Computed values

Q: What does r2SCAN+rVV10 give for BaMg4Ga2Si [P4/mmm]?
A: The V/N is 24 A^3/atom.

Q: What does HSE06 give for AuLiF6 [R-3] (on the lattice of AuAgF6)?
A: The computed lowest direct band-gap energy E_dir is 4.121 eV.

Task: estimate the HSE06 result for NaIr3B [P6/mmm].
Answer: V/N 14 A^3/atom

Q: What does PBEsol give for MgZnTe2 [I-42d] (ε_biax = +1% in the (110) plane)?
A: The lowest Γ-point phonon frequency excluding acoustic modes (imaginary reported as negative) is 51.79 cm⁻¹.

Q: What does SevenNet-0 (machine-learned potential) give for WNi3Ga2 [P4/mmm] (remark: doubtful: it relaxed to a cell whose proportions differ from the given one's by over 8%; without LO-TO splitting)?
A: The top zone-centre optical mode is 224 cm⁻¹.

Task: estimate the PBEsol result for Pd8Te [I4/mmm] (-1% uniaxial strain along [001]) (remark: without LO-TO splitting).
Answer: top zone-centre optical mode 193 cm⁻¹

Q: What does LDA give for TiSnPtS6 [R3] (ε_biax = -1.2% in the (0001) plane)?
A: The elastic strain energy is 2.487 meV atom⁻¹ and the mean in-plane stress σ∥ (positive = tensile) is -1.649 GPa.

Task: estimate the PET-OMat-S (machine-learned potential) result for TaCu [P4/nmm].
Answer: lowest Γ-point phonon frequency excluding acoustic modes (imaginary reported as negative) 101.8 cm⁻¹

Task: estimate the HSE12 result for HfRh2Pt [P4/mmm].
Answer: computed bandgap energy 0.0 eV

Task: estimate the r2SCAN result for In3Al2P4Sb [Imm2] (on the lattice of In3Al2As4Sb).
Answer: computed lowest direct band-gap energy E_dir 0.630 eV

Q: What does LDA give for BaCuP [I41md] (remark: doubtful: it includes the strain energy of another functional's geometry)?
A: The formation energy per atom is -0.7 eV/atom.

Q: What does PET-OMat-S (machine-learned potential) give for Ga5P4Sb [I-4]?
A: The elastic tensor component C44 is 56.38 GPa, the νH is 0.226, the Vickers hardness (empirical model) is 6.697 GPa, the aggregate compressional wave velocity VP is 5.334 km/s, the aggregate shear-wave velocity VS is 3.174 km/s and the Debye characteristic temperature from elastic data is 371.0 K.

Q: What does BEEF-vdW give for ZrSe2 [R-3m] (ε_biax = -1.5% in the (0001) plane)?
A: The elastic strain energy is 4.726 meV atom⁻¹ and the mean in-plane stress σ∥ (positive = tensile) is -1.785 GPa.

Q: What does r2SCAN give for Ga3AlN2P2 [Cm]?
A: The formation energy per atom is -0.5 eV/atom.

Task: estimate the r2SCAN+SOC result for Cu2HgSnS4 [I-42m] (ε_biax = +0.75% in the (001) plane).
Answer: elastic strain energy 0.532 meV atom⁻¹ and mean in-plane stress σ∥ (positive = tensile) 0.531 GPa

Task: estimate the HSE06 result for SrLaFe2O6 [Fm-3m].
Answer: density of electronic states g(E) within roughly 0.4 eV on either side of the Fermi level 0.083 states/eV per atom, spin polarisation in the vicinity of the Fermi level 99.98 %, arithmetic mean of the Voigt and Reuss shear moduli 92.95 GPa, E_Hill 238.6 GPa, maximum zone-centre phonon frequency ω_max of the modelled cell 673.6 cm⁻¹ and maximum spin magnetic moment on a single atom 3.906 μB